Calculated properties

formula & space group & system & functional & remark & result & measured \\
\hline
gray Se & - & +3% strain along [0001], no Poisson relaxation & rVV10 & - & computed band gap 0.33 eV & unstrained Se (P3121): band gap = 1.8 eV (298 K) \\
orthorhombic Cu$_2$In & Cmcm & - & PBEsol & - & volume 14.7 Å³/atom & - \\
LiMgZrAu & F-43m & - & PBE0 & - & computed band gap 1.20 eV & - \\
monoclinic Ga2S3 & Cc & -1.5% uniaxial strain along [010] & r²SCAN & - & lowest optical phonon at the zone centre (negative if imaginary) 73.02 cm⁻¹ & - \\
cubic BaFeO$_3$ & - & biaxially strained by +2.4% in the (111) plane & r²SCAN & doubtful & spin polarisation near the Fermi level 79.21 % & - \\
orthorhombic In$_4$N$_3$As & Pmm2 & - & r²SCAN & - & formation energy -0.03 eV/atom & - \\
monoclinic IrCoSi$_2$ & P2$_1$ & - & MACE-MPA-0 (machine-learned potential) & - & shear modulus (Hill average) 109.0 GPa; Young's modulus (Hill average) 287.9 GPa; Poisson's ratio (Hill average) 0.321; longitudinal speed of sound in a polycrystal 6.263 km/s; transverse speed of sound in a polycrystal 3.217 km/s; elastic Debye temperature 467.1 K & - \\
rhombohedral TaNb$_5$N$_6$ & R32 & - & HSE06 & - & computed band gap 0.00 eV & - \\